{"formula": "rhombohedral SnPbSSe", "sg": "R3m", "case": "neutral tin-on-selenium antisite defect, 28-site supercell, all Δμ = 0 relative to the elemental phases", "xc": "PBE", "energy of formation [eV]": 2.03}
{"formula": "orthorhombic ordered Ge₀.₅Si₀.₅O₂", "sg": "C222₁", "case": "neutral oxygen monovacancy (site 1 of 2), 24-atom supercell", "xc": "PBE", "mean outward relaxation of the nearest neighbours around the defect [angstrom]": -0.288, "largest displacement magnitude among host-lattice atoms [angstrom]": 0.654}